Simulation summary

DFT-HSE06 run on Pb2CdSTe2 in P-3m1, (10-10) face, 11.3 Å slab finished: theoretical bandgap = 0.80 eV
PBE0 run on rock-salt PbTe, substitutional Pd on the Pb site (PdPb), 1 out of 16 (remark: doubtful) finished: net spin magnetisation per cell = 2 μB, maximum atom-resolved spin moment = 0.829 μB
DFT-PBEsol run on HfNiP in P-6m2, Cu substituting for Ni, 1 in 12 finished: energy of substitution = 0.96 eV
DFT-HSE06 run on Cd8S7Se in P3m1, neutral Se-on-S antisite (site 1 of 7), 48-atom cell finished: theoretical width of the largest electronic gap close to EF = 1.799 eV, theoretical highest occupied to lowest unoccupied eigenvalue gap = 1.799 eV
DFT-r2SCAN run on Sc12GaAl3 in P4/mmm finished: electronic density of states near the Fermi level (within about 0.4 eV) = 1.294 states/eV per atom
DFT-r2SCAN run on Sr2BiI in R-3m, (11-20) surface, 4.9 Å film finished: VBM depth below vacuum = 3.84 eV
DFT-r2SCAN run on NiAs-type CoSb, (11-20) face, 7.6 Å slab finished: E_vac − EF = 4.85 eV
DFT-PBEsol run on Fr5BrClI3 in Cm (remark: doubtful) finished: directionally averaged hole effective mass (harmonic mean) = 1.575 m0
DFT (LDA) run on Pb2SeO4F2 in C2/c finished: directionally averaged hole effective mass (harmonic mean) = 1.121 m0
SevenNet-l3i5 (machine-learned potential) run on MgHfFe4 in F-43m, neutral Hf-on-Mg antisite defect (HfMg), relative to the pure elements, supercell of 24 atoms finished: formation enthalpy = -1.61 eV
DFT-r2SCAN run on FeAsO4 in Pmn21, (100) surface, 5.8 Å film (remark: not the ground state) finished: electron affinity (EA) = 6.41 eV
DFT-PBEsol run on orthorhombic inverse perovskite Ca3SiO in Pnma finished: heat of formation = -1.54 eV per atom
DFT-r2SCAN run on Zn2Sn2SiGeO10 in C2 finished: V/N = 12.7 A^3/atom
DFT-r2SCAN run on Pd2NiZn in Fm-3m finished: net spin magnetisation per cell = 7.065 μB, maximum atom-resolved spin moment = 0.829 μB
DFT-r2SCAN run on Ca2GaSi in Amm2, (010) face, 13.2 Å slab finished: electronic density of states near the Fermi level (within about 0.2 eV) = 0.404 states/eV per atom
DFT-HSE06 run on Nb5Al3 in I4/mcm, (101) face, 4.5 Å slab finished: E_vac − EF = 3.93 eV